Simulation summary

Formula & Symmetry & Method & E_form [eV/atom] \\
\hline
Mg2SnGe2O8 & C2/m & GGA-PBEsol & -2.1 \\